Calculated properties

## bilayer of BiTeBr (Te-Bi-Br from the bottom) on BiTeBr (Br-Bi-Te from the bottom) in AcB BcA stacking, stacking written from the bottom layer up, anion sites capitalized
r2SCAN+rVV10 results
remark: not checked against measurements
energy relative to AcB CaB stacking: 101.68 meV per unit cell
interlayer distance between facing atomic planes: 4.117 angstrom

## a bilayer of SnSSe (S-Sn-Se from the bottom) on SnSSe (Se-Sn-S from the bottom) in AcB BcA stacking, sites lettered from the bottom, anions in capitals
optB86b-vdW results
remark: not checked against measurements; sensitive to the choice of valence shells
energy relative to AcB CaB stacking: 95.28 meV per unit cell
interlayer distance between facing atomic planes: 3.690 angstrom

## bilayer of BiTeI (Te-Bi-I from the bottom) on BiTeI (I-Bi-Te from the bottom) with its upper layer shifted 1/6 of the cell's long diagonal from AcB BcA stacking, sites lettered from the bottom, anions in capitals, AcB CaB is at 1/3
r2SCAN+rVV10 results
remark: not checked against measurements
energy relative to AcB CaB stacking: 75.76 meV per unit cell
interlayer distance between facing atomic planes: 3.762 angstrom
Δφ (electrostatic potential in vacuum, above minus below): -4.4 mV